Simulation summary

According to r²SCAN, Sn$_{2}$Pd$_{3}$Ba (P6mm, hexagonal) has an occupation n_5p per Ba atom of 6.0, a mean energy of the filled barium 5p states measured from the Fermi level of -14.19 eV, an occupation n_4d per Pd atom of 9.4, a mean energy of the filled palladium 4d states measured from the Fermi level of -3.40 eV, an occupation n_5s per Sn atom of 1.4 and a mean energy of the filled tin 5s states measured from the Fermi level of -8.15 eV. According to r²SCAN, In$_{2}$Ba$_{3}$O$_{6}$ (I4/mmm, tetragonal) has an occupation n_2p per O atom of 5.2 and an occupied O 2p band center relative to the valence band maximum of -1.48 eV. At the r²SCAN level, Zr$_{2}$Si$_{2}$TeS (P4mm, tetragonal) shows an occupation n_4d per Zr atom of 3.1, a mean energy of the filled zirconium 4d states measured from the Fermi level of -3.02 eV, an occupation n_3p per Si atom of 2.8, an occupation n_5s per Te atom of 1.7, a mean energy of the filled tellurium 5s states measured from the Fermi level of -11.64 eV and an occupation n_5p per Te atom of 4.3. According to r2SCAN+rVV10, C$_{16}$H$_{18}$O$_{4}$ (P$\bar{1}$, triclinic) has an occupation n_2p per C atom of 2.7, an occupied C 2p band center relative to the valence band maximum of -4.96 eV, an occupation n_1s per H atom of 0.7, an occupied H 1s band center relative to the valence band maximum of -5.08 eV, an occupation n_2p per O atom of 4.5 and an occupied O 2p band center relative to the valence band maximum of -3.72 eV. According to r²SCAN, Pd$_{9}$Ni$_{2}$Fe (P4/mmm, tetragonal) has an occupation n_3d per Fe atom of 6.3, a mean energy of the filled iron 3d states measured from the Fermi level of -4.06 eV, an occupation n_3d per Ni atom of 8.7, a mean energy of the filled nickel 3d states measured from the Fermi level of -1.88 eV, an occupation n_4d per Pd atom of 9.3 and a mean energy of the filled palladium 4d states measured from the Fermi level of -2.93 eV. At the r²SCAN level, Ru$_{2}$MnZr$_{3}$ (P4/mmm, tetragonal) shows an occupation n_4d per Zr atom of 3.0, a mean energy of the filled zirconium 4d states measured from the Fermi level of -2.56 eV, an occupation n_3d per Mn atom of 5.7, a mean energy of the filled manganese 3d states measured from the Fermi level of -2.39 eV, an occupation n_4d per Ru atom of 7.4 and a mean energy of the filled ruthenium 4d states measured from the Fermi level of -2.74 eV. At the r²SCAN level, Al$_{4}$Zn$_{3}$AgBa$_{2}$ (P$\bar{4}$m2, tetragonal) shows an occupation n_5p per Ba atom of 6.0, a mean energy of the filled barium 5p states measured from the Fermi level of -13.27 eV, an occupation n_4d per Ag atom of 9.8, a mean energy of the filled silver 4d states measured from the Fermi level of -5.33 eV, an occupation n_3d per Zn atom of 10 and a mean energy of the filled zinc 3d states measured from the Fermi level of -7.30 eV. At the r²SCAN level, ErBi2O4I (P4/mmm) shows an occupation n_5d per Er atom of 1.1, an occupied Er 5d band center relative to the valence band maximum of -3.45 eV, an occupation n_6s per Bi atom of 1.7, an occupied Bi 6s band center relative to the valence band maximum of -8.70 eV, an occupation n_6p per Bi atom of 1.5 and an occupied Bi 6p band center relative to the valence band maximum of -3.81 eV. At the r2SCAN+rVV10 level, C$_{8}$H$_{12}$CdN$_{6}$S$_{4}$ (P2$_{1}$/c, monoclinic) shows an occupation n_1s per H atom of 0.6, an occupied H 1s band center relative to the valence band maximum of -6.16 eV, an occupation n_3p per S atom of 4.4 and an occupied S 3p band center relative to the valence band maximum of -1.98 eV. At the r²SCAN level, RbGdSe$_{2}$O$_{8}$ (C2/m, monoclinic) shows an occupation n_4p per Rb atom of 6.0, an occupied Rb 4p band center relative to the valence band maximum of -7.67 eV, an occupation n_5d per Gd atom of 1.1, an occupied Gd 5d band center relative to the valence band maximum of -3.03 eV, an occupation n_4f per Gd atom of 7.1 and an occupied Gd 4f band center relative to the valence band maximum of -2.06 eV. At the r²SCAN level, Ca2MgRh5Si2 (P4/mbm) shows an occupation n_4d per Rh atom of 8.7, a mean energy of the filled rhodium 4d states measured from the Fermi level of -2.43 eV, an occupation n_3p per Si atom of 2.8 and a mean energy of the filled silicon 3p states measured from the Fermi level of -4.13 eV. At the r²SCAN level, Ni$_{5}$Ba$_{2}$Si$_{4}$ (C2/m, monoclinic) shows an occupation n_5p per Ba atom of 6.0, a mean energy of the filled barium 5p states measured from the Fermi level of -13.67 eV, an occupation n_3d per Ni atom of 8.9, a mean energy of the filled nickel 3d states measured from the Fermi level of -2.30 eV, an occupation n_3p per Si atom of 3.3 and a mean energy of the filled silicon 3p states measured from the Fermi level of -3.24 eV.